Simulation summary

Nb2IrCo3 in R-3m / PBEsol / frequency of the lowest Γ-point optical mode (negative values denote imaginary frequencies) -85.21 cm-1